[ωB97M-V//ωB97X-D3(BJ)] gas-phase dissociation Pt(acac)⁻ → Pt + acac⁻, acac: acetylacetonato (remark: not checked against measurements; a ground state's spin is unsure): dissociation energy at 0 K = 1.17 eV
[rev-vdW-DF2] surface-bound CH3NCH2 on PtSi (011) in the b < a < c axis setting, Si-terminated (remark: this method missed its lab check): adsorption energy E_ads (negative = bound) = -1.97 eV, formation energy (gas-phase references: CH4, NH3, H2) = 1.14 eV
[HSE06] interstitial H near the interface of ZrO2/SiO2 on Si(001), 1.0 Å into the Si from interface 1, the upper (001) face of Si against SiO2, bonded to 2 Si at charge +1, bonded to 1 Zr at charge -1, Fermi level at the VBM of Si, against H2 molecules (remark: one site in one model; a lower state of another sort isn't counted; not checked against measurements): formation energy of the defect with charge q = 0 = 1.61 eV
[rev-vdW-DF2] (2×1) reconstruction of clean Si(001), band of the As-H stretch of AsH2 bonded to Si (the higher in wavenumber of 2 such; one mode per cell) at the reacting site after the step AsH3(g) → AsH2* + H* (at neighbouring atoms of two dimers in one row (bare Si and bare Ge)), 2.4 nm² per periodic cell (remark: the product may have lower forms): harmonic vibrational frequency = 2059 cm-1
[LAK on r2SCAN geometries] amorphous InGaZnO4 cooled from the melt at 270 K/ps, O atom (bonded to 2 In and 3 Zn; to 1 In and 3 Zn without the defect; 1.83 Å from the defect) at interstitial H (charge -1; as a hydroxyl; nearest metals Zn at 2.2 Å, Zn at 2.3 Å, In at 2.5 Å, In at 2.6 Å and In at 2.7 Å) (remark: such values missed their lab check; a learned potential made the glass; metals trap two of the electrons, and in HSE06 such forms are almost never as stable as charge +1; includes a lasting rearrangement of the glass): nuclear quadrupole coupling constant C_Q of ¹⁷O = -2.44 MHz
[r2SCAN+rVV10] a-SiO2 with CH3 bonded to surface Si at 4.1 groups/nm², N atom (in a molecule with no bond to the surface; bonded to 2 C and Hf; one of 3 alike) of intact adsorbed HfCp(NMe2)3, adsorbate coverage of 0.69 per nm² (remark: one small patch, and a learned potential made the glass): length of the N–C bond = 1.45 Å, length of the N–Hf bond = 2.04 Å, z − z(top heavy atom of the adsorbate-free surface) = 0.4 Å
[r2SCAN+rVV10] 4H-SiC(0001), with one H on each top Si atom, after adsorbing 6.1 H per nm², 0.98 nm² cell (remark: a rebuilt layer, which a real surface needn't reach; on the hexagonally stacked one of this polytype's two terraces): total number of ruptured back bonds in the cell = 6
[r2SCAN+rVV10] bare RuAl(110) surface, C atom (in CH3S; bonded to 3 H and S) of reacted MeSH (split into CH3S (on Ru) and H (on Ru)), adsorbate coverage of 1.00 per nm² (remark: other products may be lower): length of the C–H bond = 1.09 Å, length of the C–S bond = 1.83 Å, z − z(top heavy atom of the adsorbate-free surface) = 3.1 Å
[harmonic transition-state theory on RPBE//rev-vdW-DF2] cyclo[CH(O)CHCHCHCH]_ads → Cp_ads + O_ads on the (111) facet of Mo: log10 of the forward rate constant in s⁻¹ at 200 °C = 7.4, log10 of the forward rate constant in s⁻¹ at 300 °C = 8.5, log10 of the forward rate constant in s⁻¹ at 400 °C = 9.2, log10 of the reverse rate coefficient in s⁻¹ per surface site at 300 °C, for unit coverages of the reacting species = -4.6
[transition-state theory on ωB97M-V//r2SCAN+rVV10] clean, unfunctionalized surface of amorphous Al2O3, (dimethylamino)trimethylsilane adsorbed, in-plane cell area 1.11 nm² (remark: not checked against measurements; one patch of a glass that a learned potential made): Arrhenius activation energy for molecular desorption (250 °C) = 1.84 eV, base-10 logarithm of the rate constant for desorption of the intact molecule in s⁻¹ at 150 °C = -2.8, base-10 logarithm of the rate constant for desorption of the intact molecule in s⁻¹ at 250 °C = 1.4, base-10 logarithm of the rate constant for desorption of the intact molecule in s⁻¹ at 350 °C = 4.2, base-10 logarithm of the rate constant for desorption of the intact molecule in s⁻¹ at 450 °C = 6.2
[PBEsol on rescaled r2SCAN geometries] RuSi (space group Pm-3m), Cl trapped at a vacancy of Ru, Cl next to 6 Si and 2 Ru (remark: not checked against measurements; the small cell strains the interstitial, raising its energy): binding energy Eb between the vacancy and the Cl interstitial (zero-point vibrations omitted, positive if binding is favourable) = 4.83 eV, trapping energy of interstitial chlorine at the vacancy (positive if trapping is favourable, including r2SCAN zero-point energy) = 4.84 eV
[rev-vdW-DF2] solid In(py)Br3, orthorhombic molecular crystal in Pbca with 8 formula units in the unit cell (remark: the crystal's structure is less sure, from a coarse mesh): dens. = 2.814 g/cm3, minimum lattice parameter, min(a, b, c) = 11.314 Å, middle lattice constant = 13.261 Å, largest lattice constant = 13.644 Å, lowest optical phonon frequency at q = 0 = 14 cm-1